a free-standing (101) film of 2 cation layers cut from tetragonal (P42/nmc) HfO2, indexed on a 3.6 × 3.6 × 5.2 Å cell, with 4 H2O taken up on each face per 45 Å² cell; r2SCAN+rVV10 (remark: not checked against measurements; it may have no barrier to the lower form; only metastable); surface stress along the cell's 7.13 Å edge (positive if tensile) -1.16 N/m; surface stress perpendicular to the cell's 7.13 Å edge (positive if tensile) 1.52 N/m; magnitude of the shear surface stress along the cell's 7.13 Å edge 0.01 N/m
amorphous SiO₂ surface bearing 4.1 OH per square nanometer, etch step (*O)3SiF + H2S(g) → (*O)2SiF(SH) + *OH (H2S breaking the Si-O back bond), reacting Si: initial d(Si-F) = 1.58 Å, d(Si-O) = 1.60, 1.61, 1.63 Å, 1.63 Å bond broken, 1.45 nm² supercell; rev-vdW-DF2//r2SCAN+rVV10 (remark: r2SCAN+rVV10 missed its lab check on barriers; one patch of a glass that a learned potential made; one site of one small amorphous model; the reference surface relaxed to a lower form; the surface is metastable, as it has a lower form); activation barrier (from the adsorbed state) 1.79 eV; transition-state energy (relative to the separated reactants) 1.38 eV; reverse barrier 1.80 eV; overall barrier (largest rise from any state to a later one) 1.79 eV
the gas-phase ligand exchange MoCl4 + BH3 → MoHCl3 + BH2Cl; CCSD(T)//ωB97X-D3(BJ) (remark: not checked against measurements); reaction enthalpy at 298 K 3.3 kJ/mol
bare TiN(100), MoO2Cl2 adsorbed on a full inhibitor layer of acetylacetone (enol) (bound by Hacac → C5H7O2* + ½ H2; 3.4 per nm²), 1.78 nm² cell, gas at 10 Pa; transition-state theory on rev-vdW-DF2//r2SCAN+rVV10 (remark: not checked against measurements; the adsorbed precursor is ionized, so this holds only at about one per cell; with estimated vibrations); log10 of the equilibrium fractional coverage by the intact molecule, ignoring reactions (400 °C) -6.8
Cl-terminated Si(100)-(2×1) (one Cl per dimer atom), surface Si atom (bonded to 4 Si and Cl; 2.9 Å below the adsorbate-free surface's top heavy atom) beside intact adsorbed 1,3-dimethylimidazol-2-ylidene, surface concentration Γ = 0.85 nm⁻²; PBEsol ΔSCF on r2SCAN+rVV10 geometries (remark: a bond of the surface opens); core-level Si 2p3/2 binding energy (from the vacuum level of the adsorbate-free surface, calibrated to one measured line) 105.35 eV; core-level Si 2p3/2 binding-energy shift (relative to the substrate's own line) 0.34 eV
Al₀.₈₃Sc₀.₁₇N in the layered hexagonal phase constrained flat, with anion-site O at 6.25% and compensating cation vacancies at 2.08% of cation sites, stress-free, Al₃₉Sc₈N₄₅O₃ SQS supercell, one configuration; r2SCAN+rVV10; effective coordination number of Al 4.6; mean bond length of Al 1.953 Å; effective coordination number of Sc 4.9; mean bond length of Sc 2.091 Å; effective coordination number of N 4.6; mean bond length of N 1.974 Å
perovskite compound KTaO₃, P4mm phase, (001) film, biaxial strain of -3%; r2SCAN+rVV10 (remark: not checked against measurements; functionals give different space groups); mean bond length of K 2.777 Å; shortest bond of K 2.730 Å; effective coordination number of K 11.6; largest displacement of K from its ideal site 0.12 Å; mean bond length of Ta 1.941 Å; shortest bond of Ta 1.878 Å
pre-reaction complex of the gas-phase ligand exchange Nb(CH₃)₃Cl₂ + BH₃ → NbH(CH₃)₃Cl + BH₂Cl, singlet spin state; PW6B95-D3(BJ)//ωB97X-D3(BJ) (remark: not checked against measurements); enthalpy at 298 K relative to the separated reactants -146.0 kJ/mol